With PBE, we obtain for Cs3K9In2As6 (space group Pm) a ΔE<sub>f</sub> of -0.39 eV per atom.